Task: estimate the DFT (r2SCAN) result for orthorhombic TaSn₂ (Fddd).
Answer: formation enthalpy 0.01 eV per atom

Q: What does DFT (r2SCAN) give for cubic MgAuP (F4̄3m)?
A: The formation enthalpy is -0.38 eV per atom.

Task: estimate the DFT (r2SCAN) result for monoclinic SrPbB₈O₁₄ (Pm).
Answer: formation enthalpy -2.62 eV per atom

Q: What does DFT (r2SCAN) give for orthorhombic GeP₂ (Pnma)?
A: The formation enthalpy is -0.02 eV per atom.

Q: What does DFT (r2SCAN) give for tetragonal ThOsP (P4/nmm)?
A: The formation enthalpy is -0.80 eV per atom.

Task: estimate the r2SCAN+rVV10 result for rhombohedral YAgTe₂ (R3̄m).
Answer: formation enthalpy -1.02 eV per atom

Q: What does r2SCAN+rVV10 give for orthorhombic SCl₄ (Cmmm)?
A: The formation enthalpy is -0.13 eV per atom.

Task: estimate the r2SCAN+rVV10 result for tetragonal Li₂PbGeS₄ (I4̄2m).
Answer: formation enthalpy -0.96 eV per atom

Task: estimate the DFT (r2SCAN) result for BaCdTi2O6 (Pmc21).
Answer: formation enthalpy -2.91 eV per atom

Task: estimate the r2SCAN+rVV10 result for trigonal HgTi₂Si₂N₅ (P3m1).
Answer: formation enthalpy -1.37 eV per atom

Task: estimate the DFT (PBEsol) result for hexagonal Mg₂Ir₃Ge (P6₃/mmc).
Answer: formation enthalpy -0.35 eV per atom

Q: What does r2SCAN+rVV10 give for trigonal Hg₂AuSbF₆ (P312)?
A: The formation enthalpy is -1.79 eV per atom.

Q: What does DFT (r2SCAN) give for CaH2 (P4/nmm)?
A: The formation enthalpy is -0.64 eV per atom.
In the lab, CaH2 (orthorhombic, Pnma) shows a formation enthalpy of -186 kJ/mol.

Q: What does r2SCAN+D4 give for hexagonal ZrBr₃ (P6₃/mcm)?
A: The formation enthalpy is -1.60 eV per atom.
Measurements on ZrBr3 (P63/mcm) find a formation enthalpy of -632 kJ/mol (hexagonal).

Q: What does DFT (r2SCAN) give for tetragonal Zr₃Ge₂ (P4/mbm)?
A: The formation enthalpy is -0.90 eV per atom.

Q: What does DFT (r2SCAN) give for rhombohedral SnP₂S₆ (R3)?
A: The formation enthalpy is -0.36 eV per atom.

Task: estimate the DFT (r2SCAN) result for rhombohedral Rh₃Se₈ (R3̄).
Answer: formation enthalpy -0.46 eV per atom

Q: What does DFT (r2SCAN) give for ScCu2Ge2 (I4/mmm)?
A: The formation enthalpy is -0.40 eV per atom.

Task: estimate the DFT (PBEsol) result for orthorhombic TiRhP (Pnma).
Answer: formation enthalpy -1.26 eV per atom

Q: What does DFT (r2SCAN) give for cubic GdFe₂H₆ (F4̄3m)?
A: The formation enthalpy is -0.22 eV per atom.

Q: What does DFT (r2SCAN) give for monoclinic K₄HfO₄ (C2/c)?
A: The formation enthalpy is -2.25 eV per atom.

Task: estimate the r2SCAN+D4 result for monoclinic NbTe₄I (C2/m).
Answer: formation enthalpy -0.37 eV per atom

Q: What does r2SCAN+rVV10 give for KB2F7 (C2)?
A: The formation enthalpy is -3.14 eV per atom.

Q: What does DFT (r2SCAN) give for SbTe (Fm-3m)?
A: The formation enthalpy is 0.05 eV per atom.